First-principles data

When a Zn atom (bonded to 4 O at 1.90 to 2.08 Å) in a-InGaZnO4 at a low density of 5.24 g/cm³ (defect-free, quenched sample 7) is calculated with LAK on r²SCAN geometries (remark: such values missed their lab check; a learned potential made the glass; the sign means little, as η is near 1), the ⁶⁷Zn NQCC (C_Q) is -20.3 MHz.